r²SCAN run on beta-trisilicon tetranitride (space group P6_3/m), H_i finished: E_bind (single H interstitial) = -2.43 eV, effective volume of one added hydrogen atom = 0.5 Å^3, change in total magnetization of the cell upon insertion of one H atom = 1 μ_B
PBEsol run on ScTi2N (space group Cmmm), interstitial H finished: E_bind (single H interstitial) = 1.08 eV, effective volume of one added hydrogen atom = 0.9 Å^3, change in total magnetization of the cell upon insertion of one H atom = 0.00 μ_B
r²SCAN run on DyMgPd (space group P-62m), interstitial H (remark: 4f moments left out) finished: E_bind (single H interstitial) = 0.44 eV, effective volume of one added hydrogen atom = 2.9 Å^3, change in total magnetization of the cell upon insertion of one H atom = 0.00 μ_B
r²SCAN run on FeDy2N3 (space group Immm), H_i (remark: 4f moments left out) finished: E_bind (single H interstitial) = -0.64 eV, effective volume of one added hydrogen atom = 0.8 Å^3, change in total magnetization of the cell upon insertion of one H atom = 1 μ_B
r²SCAN run on Ga2Ag9Sr (space group I4_1/amd), H_i finished: E_bind (single H interstitial) = -0.26 eV, effective volume of one added hydrogen atom = 2.2 Å^3, change in total magnetization of the cell upon insertion of one H atom = 0.00 μ_B
r²SCAN run on SnInTe2 (space group R-3m), H_i (remark: sensitive to the k-mesh) finished: E_bind (single H interstitial) = -0.82 eV
r²SCAN run on MAX-phase InZr2N, H_i finished: E_bind (single H interstitial) = -0.05 eV, effective volume of one added hydrogen atom = 1.3 Å^3, change in total magnetization of the cell upon insertion of one H atom = 0.00 μ_B
r²SCAN run on Ni4YP2 (space group P4_2/mnm), H_i finished: E_bind (single H interstitial) = -0.12 eV, effective volume of one added hydrogen atom = 3.8 Å^3, change in total magnetization of the cell upon insertion of one H atom = 0.00 μ_B
r²SCAN run on Mn2RaAs2 (space group I4/mmm), H_i finished: E_bind (single H interstitial) = -0.86 eV, effective volume of one added hydrogen atom = 1.1 Å^3, change in total magnetization of the cell upon insertion of one H atom = 1 μ_B
r²SCAN run on Cu4Si (space group I4/m), H_i finished: E_bind (single H interstitial) = -0.77 eV, effective volume of one added hydrogen atom = 4.0 Å^3, change in total magnetization of the cell upon insertion of one H atom = 0.00 μ_B
r²SCAN run on MgZr3N (space group Pm-3m), interstitial H finished: E_bind (single H interstitial) = 0.38 eV, effective volume of one added hydrogen atom = 0.3 Å^3, change in total magnetization of the cell upon insertion of one H atom = 0.00 μ_B
r²SCAN run on dinickel nitride (space group P4/mmm), H_i finished: E_bind (single H interstitial) = -0.20 eV, effective volume of one added hydrogen atom = 1.5 Å^3, change in total magnetization of the cell upon insertion of one H atom = 0.00 μ_B
r²SCAN run on PrRbB12 (space group Fm-3m), H_i (remark: in a cell of 14 atoms) finished: E_bind (single H interstitial) = -1.09 eV, effective volume of one added hydrogen atom = 2.0 Å^3
r²SCAN run on Hf3Ge2 (space group P4/mbm), H_i finished: E_bind (single H interstitial) = 0.81 eV, effective volume of one added hydrogen atom = 0.5 Å^3, change in total magnetization of the cell upon insertion of one H atom = 0.00 μ_B
r²SCAN run on B31 nickel monosilicide, H_i finished: E_bind (single H interstitial) = -1.03 eV, effective volume of one added hydrogen atom = 3.3 Å^3, change in total magnetization of the cell upon insertion of one H atom = 0.00 μ_B
r²SCAN run on ZrUC2 (space group R-3m), H_i finished: E_bind (single H interstitial) = -0.35 eV, effective volume of one added hydrogen atom = 1.0 Å^3, change in total magnetization of the cell upon insertion of one H atom = 4.13 μ_B
r²SCAN run on RuNbP (space group Pnma), H_i finished: E_bind (single H interstitial) = -0.75 eV, effective volume of one added hydrogen atom = 2.3 Å^3, change in total magnetization of the cell upon insertion of one H atom = 0.00 μ_B
r²SCAN run on ScFeB4 (space group Pbam), interstitial H finished: E_bind (single H interstitial) = -1.09 eV, effective volume of one added hydrogen atom = 2.1 Å^3, change in total magnetization of the cell upon insertion of one H atom = 0.00 μ_B
r²SCAN run on V3Ti2C4 (space group C2/m), H_i finished: E_bind (single H interstitial) = 0.54 eV, effective volume of one added hydrogen atom = 0.3 Å^3, change in total magnetization of the cell upon insertion of one H atom = 0.00 μ_B
r2SCAN+rVV10 run on AgSn2Sb3 (space group Cc), interstitial H finished: E_bind (single H interstitial) = -0.86 eV, effective volume of one added hydrogen atom = 15.9 Å^3, change in total magnetization of the cell upon insertion of one H atom = 0.00 μ_B
r²SCAN run on Pd7SnSb2 (space group I4/mmm), interstitial H finished: E_bind (single H interstitial) = -0.49 eV, effective volume of one added hydrogen atom = 1.6 Å^3, change in total magnetization of the cell upon insertion of one H atom = 0.00 μ_B
r²SCAN run on Al5Co4Si (space group P3m1), H_i finished: E_bind (single H interstitial) = 0.12 eV, effective volume of one added hydrogen atom = 1.6 Å^3, change in total magnetization of the cell upon insertion of one H atom = -1.14 μ_B
r2SCAN+rVV10 run on Pd2LaSb2 (space group P4/nmm), H_i finished: E_bind (single H interstitial) = -0.38 eV, effective volume of one added hydrogen atom = 2.6 Å^3, change in total magnetization of the cell upon insertion of one H atom = 0.00 μ_B
r²SCAN run on W5Nb (space group Cmmm), H_i finished: E_bind (single H interstitial) = -0.48 eV, effective volume of one added hydrogen atom = 3.3 Å^3, change in total magnetization of the cell upon insertion of one H atom = 0.00 μ_B
r²SCAN run on GaZnBa2 (space group P2_1/m), H_i finished: E_bind (single H interstitial) = 0.64 eV, effective volume of one added hydrogen atom = 2.5 Å^3, change in total magnetization of the cell upon insertion of one H atom = -0.36 μ_B
r²SCAN run on pyrite-type platinum dinitride, H_i finished: E_bind (single H interstitial) = -2.51 eV, effective volume of one added hydrogen atom = 6.6 Å^3, change in total magnetization of the cell upon insertion of one H atom = 1 μ_B
r²SCAN run on Hf2ScN3 (space group P-3m1), H_i finished: E_bind (single H interstitial) = -1.47 eV, effective volume of one added hydrogen atom = 3.6 Å^3, change in total magnetization of the cell upon insertion of one H atom = 0.00 μ_B
r²SCAN run on Hf4AlN3 (space group P6_3/mmc), H_i finished: E_bind (single H interstitial) = -0.04 eV, effective volume of one added hydrogen atom = 0.2 Å^3, change in total magnetization of the cell upon insertion of one H atom = 0.00 μ_B
LDA run on Zr3Y5N8 (space group R-3m), H_i finished: E_bind (single H interstitial) = -0.68 eV, effective volume of one added hydrogen atom = 3.1 Å^3, change in total magnetization of the cell upon insertion of one H atom = 0.00 μ_B
r²SCAN run on TlPdEr (space group P-62m), H_i (remark: 4f moments left out) finished: E_bind (single H interstitial) = 0.35 eV, effective volume of one added hydrogen atom = 3.1 Å^3, change in total magnetization of the cell upon insertion of one H atom = 0.00 μ_B
r²SCAN run on Ta4AlC3 (space group P63/mmc), interstitial H finished: E_bind (single H interstitial) = -0.64 eV, effective volume of one added hydrogen atom = 0.9 Å^3, change in total magnetization of the cell upon insertion of one H atom = 0.00 μ_B
r²SCAN run on Hf2Al3C4 (space group P63/mmc), interstitial H finished: E_bind (single H interstitial) = -1.26 eV, effective volume of one added hydrogen atom = 2.8 Å^3, change in total magnetization of the cell upon insertion of one H atom = 0.00 μ_B